First-principles data

HfZr$_{2}$Se$_{3}$Te$_{3}$, Te-site Sb (Sb$_{Te}$) (site 3 of 3) in a sheet, sublattice concentration 1/9 by vdW-DF3-opt2 (remark: doubtful) => work function 5.3 eV